Mo(110), with half a layer of O in threefold hollows (2×1), N atom (in C9H17N2Zr; bonded to 2 C and Zr, and to Mo of the surface) of reacted ZrCp(NMe2)3 (split into C9H17N2Zr (on Mo and O) and C2H6N (on Mo)), coverage 0.89 per nm² / PBEsol ΔSCF on r2SCAN+rVV10 geometries (remark: not checked against measurements; other products may be lower) / core-level N 1s binding-energy shift (relative to N bonded to 2 C and Zr in gaseous ZrCp(NMe2)3, a mean over 3 such atoms, after adding the adsorbate-free surface's work function): 0.56 eV
CdTe:Sb (F-43m, N_Sb = 2.3×10²⁰ cm⁻³, 1.56% of Te sites), periodic dopant array, charge state q = 0, cell fixed to the undoped r2SCAN+rVV10 lattice, no SOC / DFT-r2SCAN (remark: not checked against measurements; its carriers are neither clearly free nor bound) / relative valence-band velocity after folding correction, at a hole filling of one per dopant: 0.84 / unfolded valence-band spectral weight retained at the filling level for one hole per dopant atom: 61 % / atom-projected Sb fraction of the valence band at E_F for a hole density equal to the dopant density: 16 % / valence-band character on the replaced host atom in the undoped crystal at the one-hole-per-dopant Fermi level: 1.3 %
substrate-free Hf0.5Zr0.5O2 film with a thickness of 4 cation layers, cut parallel to the (011) plane of the polar Pca21 crystal, c as the polar axis, Hf and Zr alternating plane by plane, 37 Å² slab cell with 1 × (F replacing O on its negative face plus F⁻ added on its positive face) / r2SCAN+rVV10 (remark: not checked against measurements; the bare film is only metastable) / total-energy change from the pristine slab per charge pair introduced at the surfaces, with HF as reactant and H2O as product (negative = exothermic): -4.368 eV / ionisation potential shift relative to the clean slab (measured from the bulk valence band maximum, averaged over the two faces): 1.11 eV
glassy HfSiO4, reaction Si-O + NH3 → Si-NH2 + H-O of one molecule with one Si-O bond, at one 1.59 Å bond picked for a low product, with the attacked Si bonded to 4 O, and the leaving O to 1 Si and 1 Hf at an angle of 103° to the bond, in the product / r2SCAN+rVV10 (remark: a learned potential made the glass; other bonds change too) / net charge on the attacked Si by Bader partitioning: 3.21 e / Bader charge on the leaving O atom: -1.30 e / Bader charge of the molecule-derived N: -1.63 e / Bader charge q(H) of the transferred atom: 0.63 e
zinc-blende InP (F-43m, no. 216), Re substituting for In, M_tot = 1 μ_B at q = +1, M_tot = 0 μ_B at q = 0 / DFT-r2SCAN (remark: this method missed its lab check) / (+/0) thermodynamic transition level above the valence band edge: 0.38 eV / donor ionization energy (+/0): 0.65 eV
N2O adsorbed on Rh(111) precovered with 1.9 (EtCp) per nm², 1.57 nm² cell / rev-vdW-DF2 (remark: this method missed its lab check on clean surfaces) / adsorption energy ΔE_ads (exothermic negative): -0.85 eV
N at the O site near the SiO2-on-GaN polar-face interfaces, 5.8 Å into the amorphous SiO2 from interface 1, the Ga face, (0001), of GaN against SiO2, at a site bonded to 2 Si, Fermi level at the VBM of GaN, against N2 molecules and O2 molecules / DFT-r2SCAN (remark: one site in one model; not checked against measurements) / formation energy of the +1 charge state: 5.23 eV / formation energy of the 0 charge state: 5.14 eV / formation energy of the -1 charge state: 7.24 eV
amorphous oxide with a metal composition of In:Ga:Zn = 1:4:1, Ga atom (with a share of the trapped electrons; neighbours O at 1.88, 1.95 and 1.97 Å; nearest metal In at 2.91 Å; 1.35 Å from the defect) at an O vacancy with one H 2.6 Å away (charge -1; as H on metal; the missing O was bonded to 1 In and 2 Ga; the metals nearest to the vacant site are Ga at 1.4 Å, In at 1.9 Å, Ga at 2.1 Å, Zn at 3.1 Å and Ga at 3.4 Å) / DFT-r2SCAN (remark: not checked against measurements; a learned potential made the glass; metals trap two of the electrons, and in HSE06 such forms are almost never as stable as charge +1; without the cell's charged background, about 0.2 eV higher per unit of positive charge; with the core hole its sign may differ) / Ga 1s XPS binding energy shift (initial-state approximation) referenced to the mean of all Ga sites in the defect-free film: -0.05 eV / initial-state Ga 1s core-level shift (CLS) from the same atom's binding energy in the pristine structure: -0.14 eV
bare, unpassivated amorphous HfO2, C atom (bonded to 3 H and O) of intact adsorbed MeOH, surface coverage 0.84 nm⁻² / PBEsol ΔSCF on r2SCAN+rVV10 geometries (remark: its lab check passed, but had no case like this; one small patch, and a learned potential made the glass; at best metastable, as a reacted form is lower) / C 1s binding energy (referenced to the vacuum level of the adsorbate-free surface, calibrated to one measured line): 292.05 eV
alpha-Al2O3, Hf substituting for Al, -1 charge state, 1 × 10²⁰ defects per cm³, excluding scattering by free carriers, isotropic average / PBEsol (partly with r2SCAN force constants) + T-matrix and Boltzmann transport (remark: the same calculation in r2SCAN missed its lab check on dopants that give free carriers; may not be converged in the phonon mesh) / lattice thermal conductivity κ_L at 300 K in the mass-only approximation for defect scattering: 26.1 W/mK
a-InGaZnO4 obtained at a quenching rate of 3 K ps⁻¹, O atom (bonded to 1 In and 2 Ga; 3.91 Å from the defect) at interstitial H (charge -1; as a hydroxyl; nearest metals Ga at 2.4 Å, Zn at 2.4 Å, In at 2.5 Å, In at 2.8 Å and Ga at 3.3 Å) / HSE06 on r2SCAN geometries (remark: such values missed their lab check; a learned potential made the glass; it may ionize in a larger cell; metals trap two of the electrons, and in HSE06 such forms are almost never as stable as charge +1; includes a lasting rearrangement of the glass; the sign means little, as η is near 1) / ¹⁷O NMR quadrupolar coupling parameter C_Q: -4.30 MHz
the reaction Mo(OH)Cl4* → MoOCl4* + H* on Si-terminated Mo5Si3(110) / RPBE//rev-vdW-DF2 (remark: this method puts whole depositions too far uphill) / reaction energy for separately adsorbed reactants and products: -0.12 eV
reaction Ru(acac)3* → Ru(CH3C(O)CHC(CH2)O)(acac)2* + H* on Al/Ru-terminated RuAl(110), acac: acetylacetonate / harmonic transition-state theory on optB88-vdW//rev-vdW-DF2 (remark: the same calculation in rev-vdW-DF2 missed its lab check on barriers; the barrier may be far too high, as the path may not begin at the reactant's lowest pose) / log10(k_f/s⁻¹) at 200 °C: 8.8 / log10(k_f/s⁻¹) at 300 °C: 9.4 / log10(k_f/s⁻¹) at 400 °C: 9.8 / log₁₀(k_−1/s⁻¹), reverse step, per site with θ = 1 for each reacting adsorbate, T = 300 °C: 5.4 / common logarithm of the reaction probability per molecule striking the surface from the gas at 300 °C: 0.0
reaction Ru(CH2CHCHCH2)(PhEt)* + O* → Ru(PhEt)* + CH2CHCHCH2O* on Ru(0001) precovered with 5.0 O per nm², 1.59 nm² cell, PhEt: ethylbenzene / optB88-vdW//rev-vdW-DF2 (remark: the same calculation in rev-vdW-DF2 missed its lab check on clean surfaces' barriers; the barrier may be far too high, as the path may not begin at the reactant's lowest pose; the clean surface was searched harder than the layer; only an estimate, as no saddle converged; the clean surface's cell may differ in width; the clean surface's value is doubtful; it binds differently on the clean surface) / ΔE_a,app (covered − clean), with gas-phase reference states: 1.15 eV
hydroxylated monoclinic ZrO2 (-111) facet with 4.5 μ-OH groups per nm², F atom (bonded to Hf, and to Zr of the surface; one of 2 alike) of intact adsorbed HfF4, surface coverage 0.75 nm⁻² / HSE06 ΔSCF on r2SCAN+rVV10 geometries (remark: not checked against measurements; a bond of the surface opens) / F 1s binding energy shift relative to F bonded to Hf in gas-phase HfF4: -2.45 eV
Ti2AlN (P63/mmc), interstitial Cl, most stable site, Cl next to 2 Ti and 3 Al, Cl taken from HCl with release of H2 / RPBE on rescaled r2SCAN geometries (remark: not checked against measurements) / heat of solution without zero-point correction: 3.25 eV / ZPE-corrected solution energy (ZPE from r2SCAN): 3.26 eV